First-principles data

Si0.5Ge0.5(100)-(2×1), with one Cl on each dimer atom, etch step (*Si)GeCl3 → *SiCl + GeCl2(g) (GeCl2 leaving; once the site has reacted with 2 Cl2), at a site where one Ge atom starts bonded to Cl at 2.17, Cl at 2.17, Cl at 2.17, Si at 2.52 Å, 1.22 nm² cell by transition-state theory on HSE06-D3(BJ)//r²SCAN+rVV10 (remark: r2SCAN+rVV10 missed its lab check on barriers; includes the strain of a crowded layer; one random arrangement of the alloy) => log10 of the rate constant of crossing the barrier in s⁻¹ (from an intermediate, 25 °C) 9.3, log10 of the rate constant of crossing the barrier in s⁻¹ (from an intermediate, 250 °C) 10.8, log10 of the rate constant of crossing the barrier in s⁻¹ (from an intermediate, 600 °C) 11.7
Si(100)-(2×1) with one Si–OH and one Si–H on every dimer (same-side OH ordering along the row), reaction O-H* + InMe3 → O-InMe2* + CH4 (first ligand exchange), A_cell = 1.18 nm² by transition-state theory on HSE06-D3(BJ)//r²SCAN+rVV10 with a ωB97M-V cluster correction (remark: r2SCAN+rVV10 missed its lab check on barriers) => log10 of the rate constant of crossing the barrier in s⁻¹ (from the adsorbed state, 300 °C) 8.0, log10 of the rate constant of crossing the barrier in s⁻¹ (from the adsorbed state, 400 °C) 8.9
α-cristobalite SiO2(101) surface with a single-silanol density of 4.9 nm⁻², reaction O-H* + Si(nPr)(OMe)3 → O-Si(nPr)(OMe)2* + MeOH (first ligand exchange), in-plane supercell area 1.63 nm² by transition-state theory on rev-vdW-DF2//r²SCAN+rVV10 (remark: r2SCAN+rVV10 missed its lab check on barriers; a higher saddle may lie on the way) => log10 of the rate constant of crossing the barrier in s⁻¹ (from the adsorbed state, 100 °C) 0.9, log10 of the rate constant of crossing the barrier in s⁻¹ (from the adsorbed state, 200 °C) 3.2, log10 of the rate constant of crossing the barrier in s⁻¹ (from the adsorbed state, 300 °C) 4.8, log10 of the rate constant of crossing the barrier in s⁻¹ (from the adsorbed state, 400 °C) 5.8